Simulation summary

Formula & Space group & Case & Functional & Remark & Result \\
\hline
gaseous ZrF4(OMe2) & - & name: (dimethyl ether)tetrafluorozirconium & binary-encounter-Bethe (BEB) theory on G0W0 levels//ωB97X-D3(BJ) & not checked against measurements & total electron-impact ionization cross section at 15 eV 0.348 Å²; total electron-impact ionization cross section at 20 eV 3.10 Å²; total electron-impact ionization cross section at 30 eV 8.02 Å²; total electron-impact ionization cross section at 50 eV 13.1 Å²; total electron-impact ionization cross section at 70 eV 15.1 Å²; total electron-impact ionization cross section at 100 eV 15.8 Å² \\
Ni2Al3 & P-3m1 & Mg migration by the vacancy mechanism, on Al's site, paired with a vacancy of Al & RPBE on r2SCAN geometries & not checked against measurements; an upper bound; activation energies built on it missed their lab check & barrier to migration parallel to the (001) plane 0.89 eV; upper bound on the migration barrier for three-dimensional diffusion 1.19 eV; highest transition-state energy among the impurity hops, referenced to the ground-state impurity–vacancy complex 0.26 eV \\
amorphous InGaZnO_x (In/Ga/Zn molar ratio 1/2/1) & - & O atom (bonded to 1 In, 1 Ga and 1 Zn at 1.80 to 2.14 Å), defect-free, quenched sample 8 & r2SCAN with semicore states & such values missed their lab check; a learned potential made the glass & ¹⁷O NMR quadrupolar coupling parameter C_Q 5.36 MHz \\
an O vacancy near the interface of SiO2 on Si0.75Ge0.25(110) strained to Si & - & 0.1 Å into the Si0.75Ge0.25 from interface 1, total charge +1, reaction: Si-H-Si → Si-Si + H on a nearby anion & HISS & one path at one site in one model; the products have a lower arrangement; not checked against measurements & reverse activation energy 1.77 eV; reaction energy, ΔE 0.35 eV \\
the product complex of the gas-phase ligand exchange Sc(N(CH3)2)3 + AlCl3 → Sc(N(CH3)2)2Cl + Al(N(CH3)2)Cl2 & - & singlet & ωB97X-D3(BJ) & - & Al–N distance (bond formed in the reaction) 1.91 Å; Al–N Mayer BO (bond made in the reaction) 0.71 \\
the aqueous oxidation of the Si-H bond of Si-H on the dimer of a nine-atom cage cut from Si(100) and capped with H (a cluster model of silicon) by H2O2 with HCl & - & 3 further explicit waters, etchant at 1 mol/L, its parts already together, one-step oxidation & PBE0-D3(BJ)/SMD//B3LYP-D4 & this method missed its lab check; the change with temperature is unreliable & per-bond log10 TST rate (rate in s⁻¹) for 1 M preassociated etchant at T = 80 °C -5.1 \\
Si0.5Ge0.5(100)-(2×1), with one H on each dimer atom & - & etch step (*Ge)(*Si)GeH2 + H(g) → (*Si)GeH3 + *Ge• (H• breaking the Ge-Ge back bond; once the site has reacted with 1 H2), at a site with one Ge that starts bonded to H at 1.53, H at 1.54, Si at 2.39 and Ge at 2.43 Å, whose 2.43 Å bond breaks, 1.22 nm² cell & RPBE//r2SCAN+rVV10 & not checked against measurements; one random arrangement of the alloy & energy change on forming the product from the separated reactants -0.94 eV \\
La-doped rutile TiO2 with 2 La replacing Ti and 1 O vacancy per 8 formula units & - & lowest arrangement found, (101) film clamped to the lattice of SnO2, space group P1, the ideal rutile cell's axes & DFT (LDA) & not checked against measurements; the rutile cell is probably only metastable; the rutile cell is partly reconstructed; for one orientation of the dopants; the film keeps a shear from its dopants' order; undoped rutile TiO2 comes out much too soft; includes local shifts around the defects & formal-charge ionic polarization 11.5 μC/cm2 \\
O vacancy near the amorphous La2O3/amorphous SiO2 interface & - & 6.1 Å into the amorphous La2O3 from interface 1, at a site bonded to 4 La & TASK & one site in one model; includes a wider rearrangement of the stack; the same calculation in HSE06 missed its lab check & ε(0/-1) − E_VBM, a-La2O3 3.48 eV \\
gas-phase dissociative ionization e⁻ + SbCl2(NEt2) → SbCl(NEt2) + Cl⁺ + 2 e⁻ & - & - & PBE0-D3(BJ)//ωB97X-D3(BJ) & not checked against measurements & thermochemical threshold at 0 K 16.45 eV \\
gas-phase dissociative ionization e⁻ + LaCl3(py) → LaCl2(py)⁺ (rearranged) + Cl + 2 e⁻ & - & py: pyridine & PBE0-D3(BJ)//ωB97X-D3(BJ) & not checked against measurements & thermochemical threshold at 0 K 10.35 eV \\
cleavage of the Ti–O bond of the titanium silicate cluster model TiF3-OSi(OH)3 by OH⁻ in water & - & 3 further explicit waters, etchant at 1 mol/L, hydrolysis & r2SCAN-D4/SMD//B3LYP-D4 & this method missed its lab check; the metal has fewer neighbors than in many solids, so may react far more easily than its film; the metal may hold too few waters; ωB97M-V's barriers on metals are below measured ones; forms with a further bridge, which can be much lower, were left out & Gibbs free energy of activation ΔG‡ at 25 °C for the greatest climb from the reactants or any previously reached minimum 30.0 kJ mol⁻¹; common logarithm of the transition-state theory (TST) rate per bond per second in 1 molar etchant at 25 °C 7.5 \\
α-cristobalite SiO2(101) with 4.9 single silanols per nm² & - & reaction O-Mn(C5H5)* + H2 → O-MnH* + CpH (co-reactant's ligand exchange; following O-H* + MnCp2 → O-Mn(C5H5)* + CpH; the grafted Mn is bonded to one O and one OH of the surface), 1.63 nm² cell & RPBE//r2SCAN+rVV10 & not checked against measurements; the reference surface isn't in its lowest form; the reference surface relaxed to a lower form & E_ads of the unreacted molecule (negative = bound) 0.08 eV \\
low-density a-InGaZnO4 model with ρ = 5.24 g·cm⁻³ & - & Zn atom (neighbours O at 1.96, 2.05, 2.06 and 2.07 Å; nearest metal In at 3.10 Å; 2.22 Å from the defect) at an O vacancy with one H 2.5 Å away (charge 0; as H on metal; the missing O was bonded to 1 In, 1 Ga and 1 Zn; the metals nearest to the vacant site are In at 2.0 Å, Zn at 2.2 Å, In at 2.6 Å, Ga at 3.1 Å and Zn at 3.1 Å) & DFT-r2SCAN & a learned potential made the glass; this form is never the stable one in HSE06 & s-orbital spin population in the atom's PAW sphere 0.006 electrons; l = 1 projected spin population in the atom's PAW augmentation sphere 0.015 electrons; d component of the site-projected spin magnetisation (PAW sphere) 0.015 electrons \\
product complex of the gas-phase protolysis Ru(C2H5)Cp(CO)2 + HBr → Ru(C2H5)Br(CO)2 + CpH & - & singlet & PW6B95-D3(BJ)//ωB97X-D3(BJ) & not checked against measurements & 298 K enthalpy referenced to the isolated reactants -0.1 kJ mol⁻¹ \\
O dangling bond (backed by one Si) with added F near the interface of SiO2 on Si(001) & - & 4.0 Å into the amorphous SiO2 from interface 1 & DFT-HSE06 & one site in one model; the site was built around H, so may be tight; a lower structure may be missing; the passivant doesn't stay bonded at the defect; the defect moves or rebonds away from this site; not checked against measurements & passivation reaction energy referenced to molecular F2 (EF at Si mid-gap, negative = exothermic) -1.08 eV; defect passivation energy with HF as the reactant and 1/2 H2 as the byproduct (Fermi energy at the center of the silicon bandgap, negative if exothermic) 1.82 eV \\